PtAuSb in C2/m | r2SCAN meta-GGA | states at Fermi level with spin-orbit coupling: 0.39 per eV per atom
BaAgScSe3 in P21/m | r2SCAN+rVV10 | electron mass (along b): 0.38 m_e | electron mass (at 6° from a): 0.43 m_e | electron mass (at 6° from the normal to the ab plane): 2.6 m_e
Y2ScInO in P4/mmm | r2SCAN meta-GGA | nearest neighbours (Sc–O): 2.21 Å | nearest neighbours (Y–O): 2.40 Å | nearest neighbours (Y–In): 3.26 Å
Tm3Fe4Ge4 in Immm | r2SCAN meta-GGA | mean Bader basin volume (Tm): 15.2 Å³ | mean Bader basin volume (Fe): 14.2 Å³ | mean Bader basin volume (Ge): 21.4 Å³
Cr3B4 in Immm | r2SCAN meta-GGA | colour CIELAB (L*): 79 | colour CIELAB (a*): -1 | colour CIELAB (b*): 7 | colour CIELAB (C*): 7
Sr2InZrO6 in P21/c | r2SCAN meta-GGA | volume: 14 Å³/atom
MgAgAu2 in I4/mmm | r2SCAN meta-GGA | mean Bader basin volume (Mg): 5.7 Å³ | mean Bader basin volume (Ag): 17.8 Å³ | mean Bader basin volume (Au): 22.9 Å³
C10H18MgN12O6 in P-1 | r2SCAN+rVV10 | energy above hull: 205 meV/atom | cohesive energy: 4.56 eV/atom | density: 1.70 g/cm³